DFT results

KBa7Fe2Ti3Nb3O24 in R3m; PBEsol+U; least principal strain coefficient in a field along the polar axis: 8.3 pC/N; largest coupling of a shear thickness vibration: 25.4 %; largest transverse coefficient e31,f of a clamped film: 5.21 C/m²; largest harvesting figure e31,f²/ε: 16.4 GPa
NaLi5Zn3S6 in P31m; r²SCAN; least principal strain coefficient in a field along the polar axis: 0.0 pC/N; largest piezoelectric shear coefficient: 54.8 pC/N; largest coupling of a shear thickness vibration: 24.4 %
Y2Ti2O7 in P21; r²SCAN; least principal strain coefficient in a field along the polar axis: -2.2 pC/N; largest coupling of a shear thickness vibration: 1.0 %; largest transverse coefficient e31,f of a clamped film: 0.48 C/m²; largest harvesting figure e31,f²/ε: 0.9 GPa
LiSrAsO4 in P31c; r²SCAN; least principal strain coefficient in a field along the polar axis: -0.3 pC/N; largest coupling of a shear thickness vibration: 1.2 %; largest transverse coefficient e31,f of a clamped film: 0.23 C/m²; largest harvesting figure e31,f²/ε: 0.8 GPa
wurtzite lanthanum nitride in P63mc; r²SCAN; least principal strain coefficient in a field along the polar axis: -29.3 pC/N; largest coupling of a shear thickness vibration: 31.7 %; largest transverse coefficient e31,f of a clamped film: 2.12 C/m²; largest harvesting figure e31,f²/ε: 19.6 GPa